Simulation summary

With RPBE//rev-vdW-DF2, we obtain for the reaction SiH2I2* → SiH2I* + I* on Si-terminated NbSi2(10-12) precovered with 7.8 CH3 per nm² (1.53 nm² cell) (remark: the surface itself rearranges; an adsorbed state may be short-lived; the saddle has no imaginary mode on a rigid slab; the layer rearranges into a higher form than its reference, and a lower one may exist; may include a further rebuilding of the surface; an earlier saddle may be higher) a reverse activation energy relative to the separately adsorbed products of 1.95 eV.
With RPBE//rev-vdW-DF2, we obtain for the reaction Si2H6* → 2 SiH3* on Co/Si-terminated CoSi(100) precovered with 1.3 iPr-amd per nm² (1.56 nm² cell, iPr-amd: N,N'-diisopropylacetamidinate) (remark: the barrier may be too high, as the path starts above the reactants' lowest state) a reverse activation energy relative to the separately adsorbed products of 1.87 eV and an apparent activation barrier, referenced to the gas-phase reactant of 0.42 eV.
With RPBE//rev-vdW-DF2, we obtain for the dissociation of adsorbed N$_{2}$H$_{4}$ into adsorbed NH$_{2}$NH and H on (CH$_{3}$)$_{3}$CN-precovered Mo(321) (3.0 (CH$_{3}$)$_{3}$CN per nm²) (in-plane cell area 1.67 nm²) (remark: the layer rearranges into a lower form than its reference; the layer has a lower arrangement that the search missed; the search may have missed a lower arrangement of the layer) a reverse activation energy relative to the separately adsorbed products of 1.60 eV.
Calculations on the reaction OH* → H* + O* on Si-terminated IrSi(011) (axes b < a < c) precovered with 15.3 Si per nm² (in-plane cell area 1.57 nm²) with optB88-vdW//rev-vdW-DF2 (remark: the same calculation in rev-vdW-DF2 missed its lab check on clean surfaces' barriers; the surface itself rearranges; the barrier may be too high, as the path starts above the reactants' lowest state; the layer is metastable) yield a reverse activation energy relative to the separately adsorbed products of 1.83 eV.
With rev-vdW-DF2, we obtain for the elementary step *Si$_{3}$H$_{8}$ → *SiH$_{3}$SiH$_{2}$SiH$_{2}$ + *H on Si-terminated C54-TiSi$_{2}$(111) in the presence of 1.7 preadsorbed C$_{6}$H$_{6}$ per nm² (in-plane cell area 1.82 nm²) (remark: this method missed its lab check on clean surfaces' barriers; an adsorbed state may be short-lived; the saddle is mainly another motion than the bond's breaking) a reverse activation energy relative to the separately adsorbed products of 0.43 eV.
Calculations on the reaction Si2H6* → 2 SiH3* on Si-terminated PtSi(011) (axes b < a < c) precovered with 17.7 Pt per nm² (in-plane cell area 1.58 nm²) with rev-vdW-DF2 (remark: this method missed its lab check on clean surfaces' barriers; a bond is so stretched that an adsorbate may be little more than its pieces; only an estimate, as no saddle converged; a reactant or product has no intact minimum) yield a reverse activation energy relative to the separately adsorbed products of 3.31 eV.
With rev-vdW-DF2, we obtain for the reaction AlH(CH3)2* → Al(CH3)2* + H* on Al-terminated Al3Ta(110) precovered with 17.9 Ta per nm² (1.4 nm² cell) (remark: this method missed its lab check on clean surfaces' barriers) a reverse activation energy relative to the separately adsorbed products of 0.82 eV, an apparent activation barrier, referenced to the gas-phase reactant of -3.38 eV and a change in transition-state energy from the clean surface, with both energies relative to the gas of -2.13 eV.
With RPBE//rev-vdW-DF2, we obtain for the transfer of one chlorine atom from NiCl$_{2}$* to the surface, leaving NiCl*, on Ni/Si-terminated NiSi(111) at an initial coverage of 7.8 Ni* per nm² (in-plane cell area 1.16 nm²) (remark: the barrier may be too high, as the path starts above the reactants' lowest state; the saddle has no imaginary mode on a rigid slab) a reverse activation energy relative to the separately adsorbed products of 0.56 eV and an apparent activation barrier, referenced to the gas-phase reactant of -3.02 eV.
With r2SCAN+rVV10//rev-vdW-DF2, we obtain for the reaction Si$_{3}$H$_{8}$* → SiH$_{3}$SiH$_{2}$* + SiH$_{3}$* on Si-terminated TaSi$_{2}$(10$\bar{1}$2) whose surface already holds 3.9 N(CH$_{3}$)$_{2}$ per nm² (in-plane cell area 1.53 nm²) (remark: the same calculation in rev-vdW-DF2 missed its lab check on clean surfaces' barriers; the surface itself rearranges; an adsorbed state may be short-lived; the layer rearranges into a higher form than its reference, and a lower one may exist; only an estimate, as no saddle converged) a reverse activation energy relative to the separately adsorbed products of 2.14 eV.
Calculations on the elementary step SiH$_{3}$CH$_{3}$(ads) → SiH$_{2}$CH$_{3}$(ads) + H(ads) on PF$_{3}$-precovered (2.9 nm⁻²) δ-Ni$_{2}$Si(100) with Ni termination, indexed in the b < a < c setting (in-plane cell area 1.05 nm²) with RPBE//rev-vdW-DF2 (remark: the layer rearranges into a higher form than its reference, and a lower one may exist) yield a reverse activation energy relative to the separately adsorbed products of 0.68 eV, an apparent activation barrier, referenced to the gas-phase reactant of -0.38 eV and a change in transition-state energy from the clean surface, with both energies relative to the gas of 0.49 eV.
Calculations on the formation of CHOH* and O* from HCOOH* on the Ru(0001) slab with Cp preadsorbed at a surface density of 1.3 nm⁻² (in-plane cell area 1.59 nm²) with RPBE//rev-vdW-DF2 (remark: an adsorbed state may be short-lived) yield a reverse activation energy relative to the separately adsorbed products of 1.11 eV.
With optB88-vdW//rev-vdW-DF2, we obtain for the transfer of one chlorine atom from CoCl$_{2}$* to the surface, leaving CoCl*, on Al/Co-terminated CoAl(110) at an initial coverage of 14.3 Al* per nm² (in-plane cell area 0.91 nm²) (remark: the same calculation in rev-vdW-DF2 missed its lab check on clean surfaces' barriers; the surface itself rearranges; an adsorbed state may be short-lived) a reverse activation energy relative to the separately adsorbed products of 0.36 eV.
Calculations on the reaction Si2H6* → 2 SiH3* on Si-terminated tetragonal MoSi2(112) precovered with 2.4 (CH3)3CN per nm² (1.65 nm² cell) with RPBE//rev-vdW-DF2 yield a reverse activation energy relative to the separately adsorbed products of 2.00 eV and an apparent activation barrier, referenced to the gas-phase reactant of 2.44 eV.
Calculations on the reaction SiH2I2* → SiHI2* + H* on Si-terminated Mo3Si(110) precovered with 8.9 Si per nm² (1.35 nm² cell) with RPBE//rev-vdW-DF2 (remark: an adsorbed state may be short-lived; DFT didn't follow the whole path) yield a reverse activation energy relative to the separately adsorbed products of 1.01 eV.
Calculations on the reaction Cu(dmap)2* → Cu(dmap)* + dmap* on Al-terminated θ-CuAl2(001) precovered with 10.9 O per nm² (1.83 nm² cell, dmap: 1-dimethylamino-2-propoxide) with r2SCAN+rVV10//rev-vdW-DF2 (remark: the same calculation in rev-vdW-DF2 missed its lab check on clean surfaces' barriers; the surface itself rearranges; the layer rearranges into a lower form than its reference; the layer has a lower arrangement that the search missed; the layer rearranges into a higher form than its reference, and a lower one may exist) yield a reverse activation energy relative to the separately adsorbed products of 3.16 eV.
With r2SCAN+rVV10//rev-vdW-DF2, we obtain for the dissociation of adsorbed H$_{2}$O$_{2}$ into adsorbed OOH and H on PF$_{3}$-precovered Rh(111) (3.0 PF$_{3}$ per nm²) (in-plane cell area 1.01 nm²) (remark: the same calculation in rev-vdW-DF2 missed its lab check on clean surfaces' barriers; an adsorbed state may be short-lived; only an estimate, as no saddle converged; the slab's lower magnetic state isn't used; further bonds break past the saddle) a reverse activation energy relative to the separately adsorbed products of 0.70 eV.
Calculations on the reaction SiH2Cl2* → SiHCl2* + H* on Si-terminated MnP-type RhSi(011) (axes b < a < c) precovered with 4.4 CH2CHCH2 per nm² (1.58 nm² cell) with RPBE//rev-vdW-DF2 (remark: the layer rearranges into a higher form than its reference, and a lower one may exist; DFT didn't follow the whole path) yield a reverse activation energy relative to the separately adsorbed products of 1.59 eV, an apparent activation barrier, referenced to the gas-phase reactant of 2.50 eV and a change in transition-state energy from the clean surface, with both energies relative to the gas of 2.24 eV.
Calculations on the elementary step Ti(CH$_{3}$)Cl* → Ti(CH$_{3}$)* + Cl* on Al$_{3}$Ti(110) (Al termination) with Al(CH$_{3}$) pre-adsorbed at 5.7 per nm² (in-plane cell area 1.4 nm²) with rev-vdW-DF2 (remark: this method missed its lab check on clean surfaces' barriers; an adsorbed state may be short-lived; the layer has a lower arrangement that the search missed; the barrier may be too high, as the path starts above the reactants' lowest state; the layer rearranges into a higher form than its reference, and a lower one may exist; the search may have missed a lower arrangement of the layer) yield a reverse activation energy relative to the separately adsorbed products of 0.70 eV.
With rev-vdW-DF2, we obtain for the dissociation of adsorbed CH$_{3}$CH$_{2}$I into adsorbed CH$_{3}$CHI and H on CO-precovered Ir(111) (7.8 CO per nm²) (in-plane cell area 1.03 nm²) (remark: this method missed its lab check on clean surfaces' barriers; the layer rearranges into a higher form than its reference, and a lower one may exist; an adsorbed state may be short-lived; the barrier may be too high, as the path starts above the reactants' lowest state) a reverse activation energy relative to the separately adsorbed products of 1.18 eV.
With rev-vdW-DF2, we obtain for the splitting of SiH$_{3}$CH$_{3}$* into CH$_{3}$* and SiH$_{3}$* on the silicon-terminated (111) face of CoSi$_{2}$ already carrying 5.4 adsorbed cobalt atoms per square nanometer (in-plane cell area 1.12 nm²) (remark: this method missed its lab check on clean surfaces' barriers; the program warned about an electronic state; only an estimate, as no saddle converged) a reverse activation energy relative to the separately adsorbed products of 1.18 eV.
With RPBE//rev-vdW-DF2, we obtain for the decomposition of SiH$_{2}$I$_{2}$* to SiH$_{2}$I* + I* over silicon-terminated tetragonal WSi$_{2}$(112) with preadsorbed oxygen (12.9 atoms/nm²) (in-plane cell area 1.24 nm²) (remark: the surface itself rearranges; may include a further rebuilding of the surface; only an estimate, as no saddle converged) a reverse activation energy relative to the separately adsorbed products of 1.63 eV and an apparent activation barrier, referenced to the gas-phase reactant of 2.14 eV.
With optB88-vdW//rev-vdW-DF2, we obtain for Si$_{2}$H$_{6}$* → 2 SiH$_{3}$* on Ni-precovered, Si-terminated NiSi$_{2}$(111) (15.6 Ni nm⁻²) (in-plane cell area 1.15 nm²) (remark: the same calculation in rev-vdW-DF2 missed its lab check on clean surfaces' barriers; the surface itself rearranges) a reverse activation energy relative to the separately adsorbed products of 1.32 eV and an apparent activation barrier, referenced to the gas-phase reactant of -1.74 eV.
Calculations on the reaction Al(CH$_{3}$)$_{3}$* → Al(CH$_{3}$)$_{2}$* + CH$_{3}$* on Al-terminated RuAl(100) whose surface already holds 6.5 CH$_{3}$ per nm² (in-plane cell area 1.07 nm²) with optB88-vdW//rev-vdW-DF2 (remark: the same calculation in rev-vdW-DF2 missed its lab check on clean surfaces' barriers; the layer rearranges into a higher form than its reference, and a lower one may exist; an adsorbed state may be short-lived; only an estimate, as no saddle converged) yield a reverse activation energy relative to the separately adsorbed products of 0.67 eV.
With rev-vdW-DF2, we obtain for the reaction Si2H6* → SiH3SiH2* + H* on Ru/Si-terminated CsCl-type RuSi(110) precovered with 2.1 tmm per nm² (0.97 nm² cell, tmm: trimethylenemethane) (remark: this method missed its lab check on clean surfaces' barriers; a bond is so stretched that an adsorbate may be little more than its pieces) a reverse activation energy relative to the separately adsorbed products of 0.69 eV.